{"compound": "V3AsN", "space_group": "Cmcm", "system": "(110) surface, 8.8 Å film", "method": "optB88-vdW", "work function [eV]": 3.99}
{"compound": "Ti₂ZnAl₃", "system": "film with its surfaces parallel to the (100) planes, thickness t ≈ 8 Å (ordered-cell indices), In substitution at the outermost Al sites", "method": "WC", "work function [eV]": 4.08}